Compound; Symmetry; Case; Functional; Volume [Å³/atom]
monoclinic Nb₂HfSe₅Te; No. 8; -; r2SCAN+rVV10; 23.9
tetragonal ordered Ga₀.₅Al₀.₅N; No. 129; (001)-plane biaxial strain: +1.6%; PBEsol; 9.0
tetragonal SnZn₂AuNa; No. 107; -; r2SCAN+SOC; 20.6
tetragonal Ga₂AuLa₃; No. 123; (001)-plane biaxial strain: -1.5%; PET-OMat-S (machine-learned potential); 26.6